{"compound": "monoclinic Al2Ni4LaCa2", "space_group": "C2/m, monoclinic", "method": "r2SCAN", "first-neighbor distance r(Ni–Al) [Å]": 2.41, "first-neighbor distance r(La–Ni) [Å]": 2.86, "first-neighbor distance r(Ca–Ni) [Å]": 2.93}
{"compound": "Sc3Co4Si4", "space_group": "Immm", "method": "r2SCAN", "first-neighbor distance r(Co–Si) [Å]": 2.35, "first-neighbor distance r(Sc–Si) [Å]": 2.72}
{"compound": "monoclinic Sc2CeK2Se6", "space_group": "C2/m, monoclinic", "method": "r2SCAN+rVV10", "first-neighbor distance r(Sc–Se) [Å]": 2.73, "first-neighbor distance r(Ce–Se) [Å]": 2.84, "first-neighbor distance r(K–Se) [Å]": 3.24}
{"compound": "hexagonal calcium hydroxide bromide (Ca(OH)Br)", "space_group": "P63mc, hexagonal", "method": "r2SCAN", "first-neighbor distance r(O–H) [Å]": 0.97, "first-neighbor distance r(Ca–O) [Å]": 2.35, "first-neighbor distance r(H–Br) [Å]": 2.79}
{"compound": "cubic HfNiF6", "space_group": "Fm-3m, cubic", "method": "r2SCAN+U", "first-neighbor distance r(Hf–F) [Å]": 2.00, "first-neighbor distance r(Ni–F) [Å]": 2.00}
{"compound": "monoclinic RhCoSe4", "space_group": "P21/c, monoclinic", "method": "r2SCAN", "Se–Se nearest-neighbor distance [Å]": 2.44, "first-neighbor distance r(Co–Se) [Å]": 2.48, "first-neighbor distance r(Rh–Se) [Å]": 2.50}
{"compound": "cubic In4YLa", "space_group": "F-43m, cubic", "method": "r2SCAN", "In–In nearest-neighbor distance [Å]": 3.03, "first-neighbor distance r(La–In) [Å]": 3.55, "first-neighbor distance r(Y–In) [Å]": 3.55}
{"compound": "orthorhombic CuSm2As3O", "space_group": "Pnma, orthorhombic", "method": "r2SCAN", "first-neighbor distance r(Sm–O) [Å]": 2.29, "first-neighbor distance r(Cu–As) [Å]": 2.50, "As–As nearest-neighbor distance [Å]": 2.57, "first-neighbor distance r(Sm–As) [Å]": 3.00}
{"compound": "double perovskite ReCaSr2O6", "method": "r2SCAN", "first-neighbor distance r(Re–O) [Å]": 1.89, "first-neighbor distance r(Ca–O) [Å]": 2.27, "first-neighbor distance r(Sr–O) [Å]": 2.51}
{"compound": "orthorhombic Zn8Cu3Sr3", "space_group": "Immm, orthorhombic", "method": "r2SCAN", "first-neighbor distance r(Cu–Zn) [Å]": 2.46, "first-neighbor distance r(Sr–Cu) [Å]": 3.12, "first-neighbor distance r(Sr–Zn) [Å]": 3.25}
{"compound": "Rb3BiNp2Se6", "space_group": "C2/m", "method": "r2SCAN+rVV10", "first-neighbor distance r(Np–Se) [Å]": 2.95, "first-neighbor distance r(Bi–Se) [Å]": 2.97, "first-neighbor distance r(Rb–Se) [Å]": 3.42}
{"compound": "orthorhombic Al4PtRhY2", "space_group": "Amm2, orthorhombic", "method": "r2SCAN", "first-neighbor distance r(Rh–Al) [Å]": 2.53, "first-neighbor distance r(Pt–Al) [Å]": 2.55, "first-neighbor distance r(Y–Rh) [Å]": 2.85, "first-neighbor distance r(Y–Pt) [Å]": 2.89}
{"compound": "strontium chlorapatite (Sr5(PO4)3Cl)", "method": "r2SCAN", "first-neighbor distance r(P–O) [Å]": 1.54, "first-neighbor distance r(Sr–O) [Å]": 2.44, "first-neighbor distance r(Sr–Cl) [Å]": 3.09}
{"compound": "tetragonal Fe2TaB2", "space_group": "I4/mmm, tetragonal", "method": "r2SCAN", "B–B nearest-neighbor distance [Å]": 1.74, "first-neighbor distance r(Fe–B) [Å]": 2.18, "first-neighbor distance r(Ta–B) [Å]": 2.49}
{"compound": "orthorhombic PuRb2CsCl5", "space_group": "Immm, orthorhombic", "method": "r2SCAN+rVV10", "first-neighbor distance r(Pu–Cl) [Å]": 2.71, "first-neighbor distance r(Rb–Cl) [Å]": 3.20, "first-neighbor distance r(Cs–Cl) [Å]": 3.81}
{"compound": "tetragonal In8PdLa2", "space_group": "P4/mmm, tetragonal", "method": "r2SCAN", "first-neighbor distance r(Pd–In) [Å]": 2.81, "In–In nearest-neighbor distance [Å]": 2.99, "first-neighbor distance r(La–In) [Å]": 3.32}